* AlMoNiB₂ (space group C2/m): vdW-DF (remark: doubtful: it includes the strain energy of another functional's geometry) energy relative to the composition-weighted average of Ni₂AlB₂ and Mo₂AlB₂ in their Cmmm forms 104.6 meV/atom